DFT results

Al substituting for Si at the coincidence interface of C54 TiSi2(001) with bcc Ta(110), substituting for Si 0.9 Å from the interface plane, one solute atom per 1.18 nm², matched at 6:15 surface cells, rotated by 10.7°, Ta strained by 1.6% and 0.2%, with a the shortest axis and c the longest
functional: DFT-r2SCAN
remark: not checked against measurements; an idealized interface, with no sites tried inside the Ta
solute segregation energy, referenced to a substitutional site in bulk TiSi<sub>2</sub> (negative values favour segregation): -0.37 eV

Co substituting for Si at the (131) twin boundary in C54 TiSi2, substituting on the most open Si site, one solute atom per 0.73 nm², with a the shortest axis and c the longest
functional: DFT-r2SCAN
remark: not checked against measurements
solute segregation energy, referenced to a substitutional site in bulk TiSi<sub>2</sub> (negative values favour segregation): -1.22 eV

S substituting for Ti at the coincidence interface of C54 TiSi2(001) with N-terminated wurtzite AlN(000-1), one solute atom per 0.79 nm², matched at 4:9 surface cells, rotated by 0.1°, AlN strained by 2.5% and 1.9%, with a the shortest axis and c the longest
functional: DFT-r2SCAN
remark: not checked against measurements; an idealized interface, with no sites tried inside the AlN; the solute relaxes over 1 Å off that site
minimum segregation energy over all sites, relative to a substitutional site in bulk TiSi<sub>2</sub> (negative if bound): -2.44 eV

Ni replacing Si at the coherent interface between C54-TiSi<sub>2</sub>(001) and O-terminated α-quartz SiO<sub>2</sub>(0001), 0.59 nm² per solute atom, 1:1 coincidence of surface unit cells, 0.1° in-plane rotation, strain in SiO<sub>2</sub> of -2.9% and -3.4%, a-axis shortest and c-axis longest
functional: DFT-PBEsol
remark: not checked against measurements; an idealized interface, with no sites tried inside the SiO2
minimum segregation energy over all sites, relative to a substitutional site in bulk TiSi<sub>2</sub> (negative if bound): -1.57 eV

C54 TiSi<sub>2</sub>(001)/3C-SiC(111) (Si-terminated) coincidence interface with Ru at a substitutional Ti site, on Ti site 3.4 Å from the interface plane, solute coverage 1 atom/0.59 nm², coincidence of 3:7 surface cells, twist angle 10.7°, in-plane strain in SiC of 1.6% and 1%, axes ordered a < b < c
functional: DFT-r2SCAN
remark: not checked against measurements; an idealized interface, with no sites tried inside the SiC
solute segregation energy, referenced to a substitutional site in bulk TiSi<sub>2</sub> (negative values favour segregation): -0.51 eV